Q: What does GGA-PBEsol give for In3Ga2PAs4 in Cm?
A: The ΔE_f is -0.2 eV atom⁻¹.

Task: estimate the r²SCAN result for Sr4Ag3Sn in Pmm2.
Answer: cell volume per atom 33 Å^3/atom

Q: What does AM05 give for Ti8Si2C3N in Cm (+4.5% shear strain between [001] and [010])?
A: The electronic density of states near the Fermi level (within about 0.4 eV) is 0.490 states/eV per atom.

Q: What does GGA-PBEsol give for CaPdGe in P21/c?
A: The bulk modulus is 67 GPa.